r²SCAN+SOC predicts that C₁₄H₁₃IN₂O₃ (space group P1̄, no. 2) has a valence spin splitting of 0.00 meV, a valence spin splitting coefficient α of 0.00 eV Å, a conduction spin splitting of 0.00 meV and a conduction spin splitting coefficient α of 0.00 eV Å.
r2SCAN gives TaWB₂ (space group Pmc2₁, no. 26) an elastic constant (C44) of 173 GPa, an elastic constant (C55) of 276 GPa and an elastic constant (C66) of 215 GPa.
r²SCAN+rVV10 predicts that C₁₄H₁₉BO₄ (space group P2₁, no. 4) has an energy of formation of -0.35 eV per atom.
HSE06 predicts that NiZr₂Se₆ (space group C2/m, no. 12) has a calculated band gap of 0.00 eV.
r²SCAN+rVV10 gives CsCd5Cl11 (space group C2/m) an electron density of states mass of 0.44 m_e, an effective density of conduction states at 300 K of 7.2e+18 per cm³, a distance to the next conduction band of 1.15 eV, a hole mass of 1.7 m_e, a hole density of states mass of 3.8 m_e and an effective density of valence states at 300 K of 1.9e+20 per cm³.
r2SCAN gives RhPdPt₂ (space group R3̄m, no. 166) a permittivity at 633 nm (ε1) of -23 and a permittivity at 633 nm (ε2) of 24.
r2SCAN predicts that CePa4O10 (space group I4/mmm) has a states at the Fermi level of 0.63 per eV per atom.
r²SCAN+rVV10 gives C₃₂H₂₆N₂ (space group P1̄, no. 2) a mean Bader basin volume (C) of 11.0 Å³, a mean Bader basin volume (H) of 6.6 Å³ and a mean Bader basin volume (N) of 13.9 Å³.
r²SCAN shifted to the HSE06 gap predicts that LiTlCuF₆ (space group P3̄1c, no. 163) has a refractive index at long wavelengths of 1.62, an electronic permittivity of 2.63, a refractive index at 589 nm of 1.65, a birefringence at long wavelengths of 0.025, a birefringence at 589 nm of 0.037 and a Abbe number of 24.
r2SCAN gives LiTi₂N₃ (space group Immm, no. 71) a nearest neighbours (Ti–N) of 2.03 Å and a nearest neighbours (Li–N) of 2.06 Å.
r2SCAN predicts that CaMg4Pd5 (space group P4/mmm) has a plasma frequency of 5.81 eV, a rms Fermi velocity of 7.57 ×10⁵ m/s, a resistivity times mean free path of 11.8 ×10⁻¹⁶ Ω m², a lowest plasma frequency of 5.05 eV, a highest plasma frequency of 6.15 eV and a resistivity times mean free path along best axis of 10.2 ×10⁻¹⁶ Ω m².
r2SCAN gives LaAgZnGa₂ (space group I4̄m2, no. 119) a mean interband ε2 from 800 to 2500 nm of 22.
r2SCAN predicts that La₃Cd₂Sb₃O₁₄ (space group R3̄m, no. 166) has an electron mass (in the ab plane) of 0.37 m_e and an electron mass (along c) of 0.45 m_e.
r²SCAN+U predicts that YMn₇O₁₂ (space group Im3̄, no. 204) has a field gradient Vzz (Y) of 0.00 ×10²¹ V/m², a field gradient Vzz (O) of -6.26 ×10²¹ V/m², a field gradient's asymmetry (O) of 0.47, a quadrupole coupling size (O) of 3.88 MHz and a highest NQR line (O) of 1.12 MHz.
r²SCAN+rVV10 predicts that Tl3Ce2PuS6 (space group C2/m) has a nearest neighbours (Pu–S) of 2.81 Å, a nearest neighbours (Ce–S) of 2.85 Å and a nearest neighbours (Tl–S) of 3.23 Å.
r²SCAN+SOC gives C₃H₃N₃O₂ (space group P2₁/c, no. 14) a r2SCAN gap with the coupling of 2.57 eV.